[PBEsol] C40 tantalum disilicide(0001) surface (space group P6422), 8.7 Å thick layer: work function = 4.3 eV [observed: TaSi2 (P6222): work function 4.71 eV (298 K)]
[PBEsol] molybdenum phosphide(11-20) surface (space group P-6m2), 11.2 Å thick layer: work function = 4.6 eV
[PBEsol] KMo3Te3 (space group P63/m), (0001) surface, 11.4 Å film: work function = 4.4 eV
[r2SCAN] ScGe2SbS5 (space group P3m1), 2D sheet, 2L (remark: doubtful): work function = 6.6 eV